{"compound": "Rh(111) (clean surface)", "system": "surface Rh atom (bonded to 9 Rh, and to C of the adsorbate; 0.1 Å above the adsorbate-free surface's top heavy atom) beside the adsorbed product of the step RuCp2 → Ru(C5H5)* + C5H5*, 1.01 nm⁻² coverage", "method": "r²SCAN on r²SCAN+rVV10 geometries", "remark": "the product may have lower forms", "Bader charge of Rh (ground state) [e]": 0.06, "Bader charge of Rh (with the core hole, counting its charge) [e]": -0.07}
{"compound": "amorphous In-Ga-Zn oxide (In:Ga:Zn = 1:2:1)", "system": "O atom (bonded to 1 In and 2 Ga; to 1 In and 3 Ga without the defect; 3.52 Å from the defect) at interstitial H (charge -1; as a hydroxyl; nearest metals Ga at 2.5 Å, Ga at 2.6 Å, Zn at 2.6 Å, In at 2.8 Å and Ga at 2.8 Å)", "method": "HSE06 on r²SCAN geometries", "remark": "such values missed their lab check; a learned potential made the glass; it may ionize in a larger cell; metals trap two of the electrons, and in HSE06 such forms are almost never as stable as charge +1", "quadrupole coupling C_Q of ¹⁷O [MHz]": 5.20}
{"compound": "cyclo[C(CC)CHCHCHCHCH]_ad + O_ad → cyclo[C(CC)CCHCHCHCH]_ad + OH_ad on the (10-15) surface of Ru", "method": "rev-vdW-DF2", "remark": "this method missed its lab check", "activation barrier from the separately adsorbed reactants [eV]": 1.57}
{"compound": "amorphous In-Ga-O with In:Ga = 3:1", "system": "O atom (bonded to 3 In and 1 Ga; 2.77 Å from the defect) at an O vacancy holding one H (charge -1; as H on metal; the missing O was bonded to 1 In and 2 Ga; nearest metals Ga at 1.7 Å, Ga at 1.9 Å, In at 2.0 Å, In at 3.2 Å and Ga at 3.2 Å)", "method": "r2SCAN", "remark": "such values missed their lab check; a learned potential made the glass; it may ionize in a larger cell; metals trap two of the electrons, and in HSE06 such forms are almost never as stable as charge +1", "quadrupole coupling C_Q of ¹⁷O [MHz]": -2.78, "field-gradient asymmetry η": 0.49}
{"compound": "Si substituting for Ru at the Σ7 (321)[-111] symmetric tilt grain boundary in CsCl-type RuAl", "system": "one solute atom per 1.00 nm²", "method": "PBEsol", "remark": "not checked against measurements", "Rice-Wang change in the work of separation per solute atom (negative if embrittling) (solute at its most stable site on either fracture surface) [eV]": -1.68}
{"compound": "H-covered Si(110)", "system": "reaction GeCl2(g) + H* → GeHCl2* (insertion in a surface bond) at a surface Si atom, 1.25 nm² cell", "method": "HSE06-D3(BJ)//r²SCAN+rVV10", "remark": "not checked against measurements", "adsorption energy before reaction (negative if bound) [eV]": -0.66, "reaction energy (from the separated reactants to the product) [eV]": -1.09}
{"compound": "polar dissociation of an isolated MnH(CO)₄ molecule to Mn(CO)₄⁺ and H⁻ by electron impact", "method": "B2GP-PLYP-D3(BJ)//ωB97X-D3(BJ)", "remark": "not checked against measurements; a ground state's spin is unsure", "thermochemical threshold energy at 0 K [eV]": 10.25}
{"compound": "NH₃ adsorbed on the bare (111) facet of Ag", "system": "0.87 intact molecules per nm²", "method": "r²SCAN+rVV10", "remark": "this method missed its lab check", "adsorption energy (negative if bound) [eV]": -0.59}